Ca2PbI6 in P-31m, two-dimensional crystal, 1L nanosheet; DFT (LDA); ionization potential 6.7 eV
RbSrSb in P4/nmm, (100) surface, 14.0 Å film; TASK; ionization potential 3.0 eV
HfSHBr, point defect Ta(Hf) in a sheet, on 1 of 9 sublattice sites; DFT-HSE06 (remark: doubtful); ionization potential 5.5 eV
SiN2 in Pa-3, (001) slab, slab thickness = 11.1 Å; WC; ionization potential 5.9 eV
ordered W0.5Mo0.5S0.5Se1.5 in P21/m, two-dimensional crystal, 1L nanosheet; r2SCAN+D3(BJ) (remark: doubtful); ionization potential 5.7 eV
ScInSe2 in R3m, (11-20) slab, slab thickness = 7.6 Å; DFT-PBEsol; ionization potential 4.7 eV
RbSrCl3 in Pnma, (100) slab, slab thickness = 7.9 Å; DFT-r2SCAN; ionization potential 7.1 eV
CaHOF in Pmn21, (100) slab, slab thickness = 10.6 Å; TASK; ionization potential 6.0 eV
KMnSbI6 in P312, (11-20) slab, slab thickness = 15.1 Å; DFT-r2SCAN; ionization potential 6.2 eV
Ba2PdPH in P21/m, (010) slab, slab thickness = 8.8 Å; N12-SX; ionization potential 2.7 eV
SrO2 in Immm, (100) slab, slab thickness = 18.9 Å; DFT-HSE06; ionization potential 4.2 eV
YMoN3 in Pmc21, (110) surface, 12.1 Å film; DFT-HSE06; ionization potential 6.6 eV
In2Ga4Te5Se, neutral point defect Va(Te) (site 5 of 5) in a sheet, 36 atoms per supercell; HSEsol; ionization potential 5.6 eV
SrInP in Pnma, (100) slab, slab thickness = 3.7 Å; SCAN+rVV10; ionization potential 3.8 eV
Cu2ZnGeS2Se2 in Pmn21, (110) slab, slab thickness = 10.0 Å; DFT-HSE06; ionization potential 5.6 eV
In3NP2 in Cmc21, (110) slab, slab thickness = 11.5 Å; DFT-HSE06; ionization potential 5.6 eV
CaAuSb in P63mc, (10-10) slab, slab thickness = 12.1 Å; DFT-r2SCAN; ionization potential 4.1 eV
ordered Sc0.4In0.2Ga0.4N in C2/m, (010) slab, slab thickness = 9.0 Å; DFT-HSE06; ionization potential 4.7 eV
Na2PdCl6 in R-3, two-dimensional crystal, 1L nanosheet; rVV10; ionization potential 7.9 eV
RbNaCdO2, (001)-cut slab, thickness: approx. 7 Å, indexing: ordered cell; DFT-r2SCAN; ionization potential 3.8 eV
ordered Ba0.5Ca0.5S in P63/mmc, (11-20) slab, slab thickness = 4.2 Å; DFT-HSE06; ionization potential 4.6 eV
Ag2PdF4, (010)-cut slab, roughly 9 angstroms thick, using the ordered phase's crystallographic axes, outermost fluorine atoms replaced by bromine; BLYP; ionization potential 5.4 eV
OsTlO3 in R-3, (11-20) slab, slab thickness = 10.7 Å; DFT-PBEsol; ionization potential 4.2 eV
SrMgBiI in R-3m, two-dimensional crystal, 1L nanosheet; HISS; ionization potential 5.5 eV
hexagonal perovskite RbCoCl3 in P63/mmc, (11-20) surface, 10.4 Å film; HISS (remark: doubtful: this k-mesh is coarse for a metal); ionization potential 7.7 eV
Y2Ti2O5S2 in I4/mmm, (101) slab, slab thickness = 11.1 Å; DFT-r2SCAN; ionization potential 5.0 eV
Ba2HfSe4 in I4/mmm, (100) slab, slab thickness = 7.7 Å; HISS; ionization potential 4.9 eV
ordered Hg0.5Zn0.5S0.75Se0.25 in Cm, (010) slab, slab thickness = 8.0 Å; DFT-PBEsol; ionization potential 5.8 eV
BaSrZnP2 in Cmc21, (110) slab, slab thickness = 8.2 Å; vdW-DF3-opt2; ionization potential 3.1 eV
ScBiO3 in Pnma, (100) slab, slab thickness = 11.7 Å; DFT-PBEsol; ionization potential 5.6 eV
Hf2TiSe6 in P-31m, two-dimensional crystal, 2 monolayers; HSE06+D3; ionization potential 5.9 eV
MgSe2 in C2/m, (001) slab, slab thickness = 9.7 Å; HISS+SOC; ionization potential 6.6 eV